DFT results

wolframite-type MnMoO4 in P2/c; r2SCAN+U; largest atomic moment: 4.11 μB; magnetisation: 0.00 T; lead of parallel spins over the best other order: -6 meV per magnetic atom